[r2SCAN] ordered Hf0.25Zr0.75O2 (space group No. 65): energy of formation = -3.77 eV per atom
[PBE] IrPt2NiGe2 (space group P-4m2): energy of formation = -0.29 eV per atom
[PBEsol] GaAl3Sb2As2 (space group Amm2): energy of formation = -0.22 eV per atom
[r2SCAN] Fe3Sn (space group No. 194), FM (remark: doubtful: it includes the strain energy of another functional's geometry): energy of formation = 0.08 eV per atom
[PBE] BaPdAgIn2 (space group I4mm) (remark: doubtful: it includes the strain energy of another functional's geometry): energy of formation = -0.41 eV per atom
[r2SCAN] NaBiO2 (space group No. 99) (remark: doubtful: it includes the strain energy of another functional's geometry): energy of formation = -1.34 eV per atom
[r2SCAN+D3(BJ)] ordered Sn1.5Ge0.5C (space group No. 186) (remark: doubtful: it includes the strain energy of another functional's geometry): energy of formation = 0.70 eV per atom
[MACE-MPA-0 (machine-learned potential)] MgCdAlGa3S8 (space group R3m): energy of formation = -0.78 eV per atom
[WC] NbWS4, two-dimensional structure (remark: doubtful: it includes the strain energy of another functional's geometry): energy of formation = -1.00 eV per atom
[MACE-MPA-0 (machine-learned potential)] ScInAl2S6 (space group No. 146): energy of formation = -1.07 eV per atom
[r2SCAN] Mg2PdAl (space group No. 216): energy of formation = -0.43 eV per atom
[PBE] Cd3B2Sn3C2 (space group No. 187): energy of formation = 0.92 eV per atom